the conversion of adsorbed Ni(tmeda)Cl2 and adsorbed Al(CH3)2Cl to adsorbed Ni(tmeda)Cl and adsorbed Al(CH3)2Cl2 on the Al/Ni termination of NiAl(110) (tmeda: tetramethylethylenediamine) was studied in harmonic transition-state theory on rev-vdW-DF2 (remark: this method missed its lab check on barriers; the path may rise further; only an estimate, as no saddle converged; further bonds break past the saddle), where its 200 °C forward rate constant per site at unit coverages, log10(k/s⁻¹) equals 5.9, its 300 °C forward rate constant per site at unit coverages, log10(k/s⁻¹) equals 6.8, its 400 °C forward rate constant per site at unit coverages, log10(k/s⁻¹) equals 7.4 and its log10 of the backward rate constant in site⁻¹ s⁻¹ at 300 °C and unit coverages equals -0.9. Within r2SCAN+rVV10, polar orthorhombic (Pca21) ZrO2 with Sr on 3.12% of the cation sites and compensating vacancies on 1.56% of the O sites (coherently strained (111) film, -1% biaxial, disorder represented by one Zr31SrO63 quasirandom cell, single ferroelectric domain, 1-axis long, 3-axis parallel to the fluorite-referenced polarization) is found to have an e33 (clamped-ion) of 0.61 C m⁻², an e33 (internal-strain contribution) of -2.49 C m⁻² and a clamped-ion elastic modulus C33 of 420 GPa. An interstitial H atom paired with a Si vacancy in zinc-blende Si0.5Ge0.5 (an ordered alloy, charge +1, atom: Ge with 1 H at 1.54 Å and 3 Si at 2.39 Å, 1.5 Å from the defect) was studied in r2SCAN ΔSCF (remark: such values missed their lab check; one k-point can split like atoms by about 0.3 eV), where its ΔE_B(Ge 2p) relative to the perfect crystal equals 0.06 eV, its initial-state contribution to the Ge 2p core-level shift relative to the perfect crystal equals -0.02 eV and its core-hole screening component of the germanium 2p XPS chemical shift vs. the defect-free crystal equals 0.08 eV. Within optB88-vdW//rev-vdW-DF2, surface-bound Mo(CO)3 on silicon-terminated Mo3Si(110) (remark: the same calculation in rev-vdW-DF2 missed its lab check) is found to have a formation energy referenced to solid Mo and gas-phase CH4, H2O and H2 of 3.63 eV.